a-InGaZnO4 at a low density of 5.53 g/cm³, O atom (bonded to 4 In; 3.35 Å from the defect) at an O vacancy holding one H (charge -1; as H on metal; the missing O was bonded to 2 In and 1 Zn; nearest metals Zn at 1.7 Å, In at 1.7 Å, In at 2.3 Å, Zn at 3.2 Å and In at 3.3 Å) by LAK on r2SCAN geometries (remark: such values missed their lab check; a learned potential made the glass; metals trap two of the electrons, and in HSE06 such forms are almost never as stable as charge +1) -> quadrupole coupling C_Q of ¹⁷O -1.74 MHz
α-quartz SiO2, C_O-B_Si pair, charge -1, spin 1, about C1 symmetry, nucleus: O with 1 B at 1.47 Å and 1 Si at 1.57 Å, 2.5 Å from the atom with the most spin by HSE06 -> net p spin on the atom (in its PAW sphere) 0.020 electrons